## Mg₄Pt₂InAl in P-6m2, No. 187, Cd(In) defect, 1/4 substitution
TM results
remark: doubtful: it includes the strain energy of another functional's geometry
substitution energy E_sub: 0.64 eV

## CuInGeO₄ in Cc, No. 9, Cr(Ge) defect, 1/4 substitution
vdW-DF2 results
remark: doubtful: it includes the strain energy of another functional's geometry
substitution energy E_sub: -1.80 eV